Task: estimate the r2SCAN+rVV10 result for Ba3SrPd2 (C2/m).
Answer: ωp 1.98 eV, root mean square (RMS) electron velocity on the Fermi surface 3.83 ×10⁵ m/s, ρ0 × λ 50.5 ×10⁻¹⁶ Ω m², lowest Drude plasma frequency 1.92 eV, Drude plasma energy (maximum over directions) 2.01 eV and ρλ product along the best axis 47.9 ×10⁻¹⁶ Ω m²

Q: What does r²SCAN give for Y4Pd2Cu (R-3m)?
A: The ωp is 3.70 eV, the root mean square (RMS) electron velocity on the Fermi surface is 4.60 ×10⁵ m/s, the ρ0 × λ is 17.2 ×10⁻¹⁶ Ω m², the lowest Drude plasma frequency is 3.67 eV, the Drude plasma energy (maximum over directions) is 3.76 eV and the ρλ product along the best axis is 16.2 ×10⁻¹⁶ Ω m².

Q: What does r²SCAN give for HfTi2 (No. 63)?
A: The ωp is 3.35 eV, the root mean square (RMS) electron velocity on the Fermi surface is 3.11 ×10⁵ m/s, the ρ0 × λ is 14.8 ×10⁻¹⁶ Ω m², the lowest Drude plasma frequency is 2.38 eV, the Drude plasma energy (maximum over directions) is 3.80 eV and the ρλ product along the best axis is 11.1 ×10⁻¹⁶ Ω m².

Task: estimate the r²SCAN result for Y5Co4Si10 (No. 127).
Answer: ωp 2.92 eV, root mean square (RMS) electron velocity on the Fermi surface 3.57 ×10⁵ m/s, ρ0 × λ 22.3 ×10⁻¹⁶ Ω m², lowest Drude plasma frequency 1.78 eV, Drude plasma energy (maximum over directions) 4.39 eV and ρλ product along the best axis 10.8 ×10⁻¹⁶ Ω m²

Task: estimate the r²SCAN result for Zr2AlSn3 (No. 38).
Answer: ωp 3.20 eV, root mean square (RMS) electron velocity on the Fermi surface 5.28 ×10⁵ m/s, ρ0 × λ 28.2 ×10⁻¹⁶ Ω m², lowest Drude plasma frequency 2.50 eV, Drude plasma energy (maximum over directions) 4.13 eV and ρλ product along the best axis 18.8 ×10⁻¹⁶ Ω m²

Q: What does r²SCAN give for NbMoNi6 (No. 25)?
A: The ωp is 3.20 eV, the root mean square (RMS) electron velocity on the Fermi surface is 2.63 ×10⁵ m/s, the ρ0 × λ is 14.2 ×10⁻¹⁶ Ω m², the lowest Drude plasma frequency is 2.16 eV, the Drude plasma energy (maximum over directions) is 4.36 eV and the ρλ product along the best axis is 7.75 ×10⁻¹⁶ Ω m².

Q: What does r²SCAN give for Nd2MoC2 (No. 136)?
A: The ωp is 1.99 eV, the root mean square (RMS) electron velocity on the Fermi surface is 2.42 ×10⁵ m/s, the ρ0 × λ is 33.7 ×10⁻¹⁶ Ω m², the lowest Drude plasma frequency is 1.22 eV, the Drude plasma energy (maximum over directions) is 2.28 eV and the ρλ product along the best axis is 26.8 ×10⁻¹⁶ Ω m².

Task: estimate the r²SCAN result for Rh4GaSb (No. 63).
Answer: ωp 3.15 eV, root mean square (RMS) electron velocity on the Fermi surface 2.82 ×10⁵ m/s, ρ0 × λ 15.5 ×10⁻¹⁶ Ω m², lowest Drude plasma frequency 2.08 eV, Drude plasma energy (maximum over directions) 3.89 eV and ρλ product along the best axis 11.1 ×10⁻¹⁶ Ω m²

Q: What does r²SCAN give for Y6PSe2S3 (No. 12)?
A: The ωp is 3.92 eV, the root mean square (RMS) electron velocity on the Fermi surface is 5.90 ×10⁵ m/s, the ρ0 × λ is 20.2 ×10⁻¹⁶ Ω m², the lowest Drude plasma frequency is 3.58 eV, the Drude plasma energy (maximum over directions) is 4.22 eV and the ρλ product along the best axis is 17.9 ×10⁻¹⁶ Ω m².

Task: estimate the r²SCAN result for Zr4IrCu (No. 65).
Answer: ωp 3.45 eV, root mean square (RMS) electron velocity on the Fermi surface 4.52 ×10⁵ m/s, ρ0 × λ 19.8 ×10⁻¹⁶ Ω m², lowest Drude plasma frequency 3.16 eV, Drude plasma energy (maximum over directions) 3.78 eV and ρλ product along the best axis 16.4 ×10⁻¹⁶ Ω m²

Q: What does r²SCAN give for Y5Pd2Sn (I4/mcm)?
A: The ωp is 1.90 eV, the root mean square (RMS) electron velocity on the Fermi surface is 2.00 ×10⁵ m/s, the ρ0 × λ is 30.0 ×10⁻¹⁶ Ω m², the lowest Drude plasma frequency is 1.84 eV, the Drude plasma energy (maximum over directions) is 2.03 eV and the ρλ product along the best axis is 28.5 ×10⁻¹⁶ Ω m².

Q: What does r²SCAN give for Rh2Pd3Pt2 (P-1)?
A: The ωp is 5.23 eV, the root mean square (RMS) electron velocity on the Fermi surface is 3.70 ×10⁵ m/s, the ρ0 × λ is 7.77 ×10⁻¹⁶ Ω m², the lowest Drude plasma frequency is 4.81 eV, the Drude plasma energy (maximum over directions) is 5.58 eV and the ρλ product along the best axis is 6.95 ×10⁻¹⁶ Ω m².